First-principles data

Formula	System	Theory	Remark	Interlayer shear mode of rigid layers [cm^-1]	Interlayer breathing mode frequency in the rigid-layer approximation [cm^-1]
AbbA BaaB In2SeTe homobilayer of GaSe-type layers, sequence Se-In-In-Te / Te-In-In-Se from the bottom up	sites lettered from the bottom, anions in capitals	rev-vdW-DF2	not checked against measurements	11.8	22.1